Simulation summary

HfTi3N2 in Amm2
functional: DFT-r2SCAN
formation energy: -1.41 eV/atom

Bi2In3OF13 in P-1
functional: DFT-HSE06
calculated direct band gap: 3.57 eV
calculated band gap with SOC: 3.41 eV

Fe2Ge in P-3m1
functional: DFT-r2SCAN
volume per atom: 13.1 Å³ per atom

Ti4Be2C5 in P-3m1
functional: DFT-r2SCAN
volume per atom: 9.2 Å³ per atom

Sc2ZrTaOs3Ir in Pmm2
functional: DFT-r2SCAN
volume per atom: 16.6 Å³ per atom

CsBa4Si5 in Cmcm
functional: r²SCAN+rVV10
net spin moment: 0.00 Bohr magnetons per atom

KHf2V3O12 in R-3c
functional: DFT-r2SCAN
crystal density: 4.08 g/cm³
energy relative to competing phases: -28 meV atom⁻¹
cohesive energy per atom: 6.42 eV/atom

Ta2W3Zn in P4/nmm
functional: DFT-r2SCAN
remark: the magnetic order is undecided
net spin moment: 0.07 Bohr magnetons per atom